Calculated properties

Be-based ZIF with Br at ring position 2 and Cl at ring positions 4 and 5 / PBE-D3 / RI: 1.571 / static dielectric constant εs: 2.74 / diameter of the largest included sphere (Di): 8.54 Å
Ti2Nb4O2N5(0001) slab (P-3m1) / r2SCAN / work function Φ: 5.14 eV